We ran DFT (PBEsol) on Y4SeTe5 [C2/m] (constrained to the Y4STe5 lattice) and found that its average nearest-neighbor distance ⟨dNN⟩ is 2.955 Å and its ⟨dNN⟩ (Se site, 6-fold coordination) is 2.957 Å.
We ran r2SCAN meta-GGA on SnGe3O8 [C2/m] (uniaxial ε_[100] = +2%, ε⊥ = 0) and found that its average nearest-neighbor distance ⟨dNN⟩ is 1.908 Å, its smallest first-neighbour distance of germanium is 1.882 Å and its longest Ge bond length in the first coordination shell is 1.980 Å.
When EuSrTi2O6 [I-42m] (+1.5% biaxial strain in the (001) plane, other dimensions held) is calculated with DFT (PBEsol), the average nearest-neighbor distance ⟨dNN⟩ is 2.091 Å, the smallest first-neighbour distance of europium is 2.542 Å and the longest Eu bond length in the first coordination shell is 3.011 Å.
We ran HSE06 hybrid DFT on Bi2S3 (bismuth sulfide) [P31c] (+1.6% biaxial strain parallel to (0001), zero out-of-plane strain) and found that its average nearest-neighbor distance ⟨dNN⟩ is 2.548 Å, its smallest first-neighbour distance of sulfur is 2.519 Å and its longest S bond length in the first coordination shell is 2.965 Å.
When Sr2CPNIBr [Pm] (on the lattice of Ba2CPNIBr) is calculated with r2SCAN meta-GGA, the average nearest-neighbor distance ⟨dNN⟩ is 2.395 Å and the average distance from the Sr site to the atoms in its nearest-neighbour shell is 3.292 Å.
When Ca3In3Si2TaO14 [P321] (constrained to the Ca3Ga3Si2TaO14 lattice) is calculated with HSE06 hybrid DFT, the average nearest-neighbor distance ⟨dNN⟩ is 1.855 Å and the ⟨dNN⟩ (In site, 4-fold coordination) is 2.019 Å.
We ran r2SCAN meta-GGA on SrPdAs [P-6m2] (on the lattice of BaPdAs) and found that its average nearest-neighbor distance ⟨dNN⟩ is 2.834 Å and its ⟨dNN⟩ (Sr site, 12-fold coordination) is 3.472 Å.
We ran DFT (PBEsol) on LaCuP [P63/mmc] (on the lattice of LaPdP) and found that its average nearest-neighbor distance ⟨dNN⟩ is 2.673 Å and its ⟨dNN⟩ (Cu site, 3-fold coordination) is 2.440 Å.
We ran r2SCAN meta-GGA on Zr2GeP3 [P-4m2] (constrained to the Zr2GeAs3 lattice) and found that its average nearest-neighbor distance ⟨dNN⟩ is 2.721 Å and its average distance from the P site to the atoms in its nearest-neighbour shell is 2.940 Å.
When BaSrRh2O6 [P3m1] (+3.6% biaxial strain parallel to (0001), zero out-of-plane strain) is calculated with r2SCAN meta-GGA, the average nearest-neighbor distance ⟨dNN⟩ is 2.133 Å, the smallest first-neighbour distance of rhodium is 2.002 Å and the longest Rh bond length in the first coordination shell is 2.029 Å.
When TiCr2VC2 [P63/mmc] (on the lattice of TiCr2AlC2) is calculated with DFT (PBEsol), the average nearest-neighbor distance ⟨dNN⟩ is 2.094 Å and the ⟨dNN⟩ (V site, 12-fold coordination) is 2.772 Å.
When anti-rutile dititanium nitride (+2.4% biaxial strain parallel to (100), zero out-of-plane strain) is calculated with r2SCAN meta-GGA, the average nearest-neighbor distance ⟨dNN⟩ is 2.104 Å, the smallest first-neighbour distance of nitrogen is 2.104 Å and the longest N bond length in the first coordination shell is 2.106 Å.
When BaAu2HfS4 [I222] (constrained to the BaAu2HfSe4 lattice) is calculated with HSE06 hybrid DFT, the average nearest-neighbor distance ⟨dNN⟩ is 2.474 Å and the ⟨dNN⟩ (S site, 2-fold coordination) is 2.379 Å.
When β-CuCNS [P6_3mc] (uniaxial ε_[11-20] = -4.5%, ε⊥ = 0) is calculated with HSE06 hybrid DFT, the average nearest-neighbor distance ⟨dNN⟩ is 1.471 Å, the smallest first-neighbour distance of carbon is 1.160 Å and the longest C bond length in the first coordination shell is 1.160 Å.
We ran r2SCAN meta-GGA on IrCuAl2 [Cmme] (uniaxial ε_[010] = -2.4%, ε⊥ = 0) and found that its average nearest-neighbor distance ⟨dNN⟩ is 2.516 Å, its smallest first-neighbour distance of aluminum is 2.508 Å and its longest Al bond length in the first coordination shell is 3.116 Å.
We ran r2SCAN meta-GGA on Ta2CrFeRu2 [C2/m] (uniaxial ε_[100] = +4.5%, ε⊥ = 0) and found that its average nearest-neighbor distance ⟨dNN⟩ is 2.619 Å, its smallest first-neighbour distance of tantalum is 2.895 Å and its longest Ta bond length in the first coordination shell is 3.122 Å.